Simulation summary

Calculations on EtOH adsorbed on fluorinated monoclinic HfO2(001), with 7.6 bridging F per nm² (coverage 0.95 per nm², intact) with r2SCAN+rVV10 (remark: not checked against measurements; one of several forms of this termination; the surface is metastable, as it has a lower form) yield an adsorption energy (negative if bound) of -1.60 eV.
Calculations on *CH3OH → *CH2OH + *H on the Al/Ni-terminated NiAl(110) facet with r2SCAN+rVV10//rev-vdW-DF2 (remark: not checked against measurements) yield a reaction energy relative to isolated adsorbed species, without coadsorbate interactions of 0.39 eV.
Calculations on a substitutional W atom in diamond cubic Si [Fd-3m, no. 227] with r2SCAN (remark: the spin is unsure) yield an unpaired-electron count n_unp at a net charge of 0 of 2, an unpaired-electron count n_unp at a net charge of -1 of 1, a W site-projected magnetic moment inside the PAW augmentation sphere, defect charge 0 of 1.54 μ_B and a W site-projected magnetic moment inside the PAW augmentation sphere, defect charge -1 of 0.77 μ_B.
With transition-state theory on HSE06-D3(BJ)//r2SCAN+rVV10, we obtain for TiCl4 adsorbed on a full inhibitor layer of acetic acid (bound by AcOH + OH* → C2H3O2* + H2O; 3.4 per nm²) on a-SiO2 with a surface OH coverage of 4.1 per nm² (1.45 nm² cell, gas at 10 Pa) (remark: not checked against measurements; one patch of a glass that a learned potential made; the slab has a lower form; with estimated vibrations) a common logarithm of the fraction of sites occupied by the intact molecule at equilibrium at 250 °C, disregarding reactions of -5.1.
With PBEsol + dilute-defect thermodynamics, we obtain for a Ru antisite on the Si site in cubic RuSi [Pm-3m, no. 221] (remark: not checked against measurements) an apparent defect formation energy at 300 °C, stoichiometric composition of 4.19 eV, an E_f^eff (300 °C, 0.2 at.% excess Ru) of 2.51 eV and an E_f^eff (300 °C, 0.2 at.% excess Si) of 5.88 eV.
Calculations on TiF4 adsorbed on Si/Ti-terminated Ti5Si3(0001) with rev-vdW-DF2 (remark: this method missed its lab check on binding energies; the program warned about an electronic state) yield a harmonic free energy of adsorption at 10 Pa and 200 °C of -1.13 eV, a harmonic free energy of adsorption at 10 Pa and 300 °C of -0.87 eV and a harmonic free energy of adsorption at 10 Pa and 400 °C of -0.61 eV.
Calculations on the solid-to-gas conversion of 1/2 Al2I6 into AlI3 (molecular crystal, space group P21/c, 2 formula units per primitive cell) with rev-vdW-DF2 (remark: this method missed its lab check on differences between like compounds) yield a change in zero-point vibrational energy (ZPVE) upon sublimation of -1.4 kJ/mol.
Calculations on the exchange equilibrium [SiO2(OH)2]^2- + C4H6O5 <=> [Si(C4H3O5)(OH)3]^2- + H2O in aqueous medium (ligand, in any protonation state: L-malate) with ωB97M-V/SMD//B3LYP-D4 with 12 explicit outer waters (remark: not checked against measurements, and ωB97M-V/SMD's mean absolute error on binding constants is 1.8 log units) yield a log10 equilibrium constant (25 °C) of 12.3 and a ΔG° of reaction at 25 °C of -70.0 kJ/mol.
Calculations on Sb(OEt)3 adsorbed on bare Cu(111) (coverage 0.67 per nm², intact) with r2SCAN+rVV10 (remark: partly dissociated, with a bond stretched by over 18%) yield a net atoms-in-molecules (Bader) charge on the adsorbate of -0.67 e and a change in surface work function due to the adsorbate of -0.91 eV.
Calculations on an O atom (bonded to 1 In and 2 Ga; 2.99 Å from the defect) at an O vacancy (charge +2; the missing O was bonded to 1 Ga and 3 Zn; nearest metals Zn at 2.1 Å, Zn at 2.6 Å, Zn at 2.7 Å, Ga at 2.9 Å and In at 3.5 Å) in amorphous InGaZnO4 (a-InGaZnO4) with HSE06 on r2SCAN geometries (remark: such values missed their lab check; a learned potential made the glass) yield a C_Q(¹⁷O) of 5.98 MHz.
Calculations on O on Se's site in α-GeSe [Pnma] (in the growth that favours it most, with chemical potentials relative to the elements of -2.85 eV for O and -0.45 eV for Se) with r2SCAN+rVV10 with HSE06 band edges (remark: not checked against measurements) yield an E_f(q = 0, E_F = E_VBM) of 1.19 eV, an E_f(q = -1, E_F = E_VBM) of 2.61 eV, an E_f(q = -2, E_F = E_VBM) of 3.86 eV and an energy of defect formation with the Fermi level at the gap centre of 1.19 eV.
With r2SCAN + harmonic transition-state theory, we obtain for H diffusing interstitially in orthorhombic ZrSi2 [Cmcm, no. 63] (no tunneling, in the fastest direction, along [100]) (remark: not checked against measurements; most of the impurity would be trapped at vacancies, so a measured diffusivity would be lower) a log₁₀ D (D in m²/s) at 100 °C of -10.5, a log₁₀ D (D in m²/s) at 400 °C of -8.5, a log₁₀ D (D in m²/s) at 800 °C of -7.6, a diffusion E_a (local Arrhenius slope, 400 °C) of 0.33 eV and a base-10 logarithm of the Arrhenius prefactor for diffusion in m²/s at 400 °C of -6.0.
Calculations on C replacing O in orthorhombic HfZrO4 [Cmmm, no. 65] (on the 4g site with 1 Hf + 2 Zr neighbours at a mean 2.10 Å) with r2SCAN with HSE06 band edges (remark: the host's gap may be too narrow) yield a (4+/3+) defect level above the top of the valence band of 2.61 eV, a (4+/3+) defect level below the bottom of the conduction band of 2.69 eV, a (3+/-) defect level above the top of the valence band of 2.72 eV, a (3+/-) defect level below the bottom of the conduction band of 2.58 eV, a (-/2-) defect level above the top of the valence band of 3.08 eV and a (-/2-) defect level below the bottom of the conduction band of 2.22 eV.
With LC-ωPBE, we obtain for N_2O≡Si dangling bond near the Si(001)/Si4O5N2 interface (1.9 Å into the amorphous Si4O5N2 from interface 1, total charge 0, reaction: Si• + H2O → Si-OH + H) (remark: one path at one site in one model; an end point may not be fully relaxed; more than one step, with one saddle converged; not checked against measurements) a transition-state energy relative to the isolated neutral dangling bond and gas-phase H2O of 0.61 eV.
With PBEsol + Boltzmann transport, we obtain for Al-terminated θ-CuAl2(110) under a thin melt-quenched Ta layer (layer of 26 atoms per nm², mean of 2 samples, cut with its top layer 1.35 Å above the next (Al) layer, termination variant 1, 163 Å² surface cell) (remark: the same calculation in r2SCAN missed its lab check on pure metals; a learned potential made the layer; so thin a layer can crystallize, which makes the result depend on the cell) a diffuse scattering fraction 1 - p (0 for specular scattering) of 0.940, a Δρ·d per surface, thick-film limit, averaged over current directions of 11.74 μΩ cm nm, a surface-scattering contribution to the resistivity–thickness product per surface, thick-film limit, current along [001] of 10.56 μΩ cm nm and a surface-scattering contribution to the resistivity–thickness product per surface, thick-film limit, current along [1-10] of 12.93 μΩ cm nm.
Calculations on an O vacancy with added H and F near the interface of amorphous Al2O3 on amorphous InGaZnO4 (0.7 Å into the amorphous InGaZnO4 from interface 2) with r2SCAN (remark: one site in one model; this method missed its lab check) yield a relaxed O-H bond length, charge +2 of 0.972 Å, a ν̃_harm(O-H), charge state +2 of 3644 cm-1, an anharmonic O–H stretching frequency, charge state +2 of 3449 cm-1, a harmonic ν̃(O–D) for defect charge +2 of 2653 cm-1 and an anharmonic O-D stretch wavenumber at charge state +2 of 2549 cm-1.